Compound; Symmetry; Case; Functional; Remark; E_f [eV]
IrSr5Ba4; I4/mmm, tetragonal; neutral point defect Ir_i, 30-atom supercell, elemental reference states; r2SCAN+SOC; -; -0.26
Zn4SrSi3; P4/mmm, tetragonal; neutral point defect Zn_i, 32-atom supercell, elemental reference states; MACE-MPA-0 (machine-learned potential); -; 1.58
Al2In2AsSb3; Pm, monoclinic; neutral point defect V_In (next to 4 Sb), 32-atom supercell, elemental reference states; OFR2; doubtful: it includes the strain energy of another functional's geometry; 2.36
CsUZrTe5; Pmma; neutral Zr vacancy, 32-atom cell, from the pure elements; PBEsol; -; 3.00
Ti5CuAl4; P4/mmm; neutral Cu-on-Ti antisite (site 2 of 3), 40-atom cell, from the pure elements; GAM; doubtful: it includes the strain energy of another functional's geometry; 0.78
Pt4GaSi; P4/mmm; neutral Si-on-Pt antisite, 24-atom cell, from the pure elements; MACE-MPA-0 (machine-learned potential); -; 1.44
Ir9Ta2Zr; P4/mmm, tetragonal; neutral point defect V_Ir (site 3 of 4), 24-atom supercell, elemental reference states; AM05; doubtful: it includes the strain energy of another functional's geometry; 3.77
SnGe5Si2; Pm; neutral Ge-on-Sn antisite, 32-atom cell, from the pure elements; r2SCAN; -; -0.35
SnPd4Sc2Mg; R-3m, rhombohedral; neutral point defect V_Pd (next to 3 Mg, 6 Pd, 4 Sc and 1 Sn), 32-atom supercell, elemental reference states; PBEsol; -; 1.69
Cu4PtMg; F-43m, cubic; neutral point defect Cu_Mg, 24-atom supercell, elemental reference states; PBEsol; -; 1.51
T2-Ta5B2Si; I4/mcm, tetragonal; neutral point defect B_i, 32-atom supercell, elemental reference states; PBEsol; -; 1.96
Y2Cu3InGa4; P-4m2; neutral In-on-Y antisite, 30-atom cell, from the pure elements; r2SCAN+SOC; doubtful: it includes the strain energy of another functional's geometry; 3.46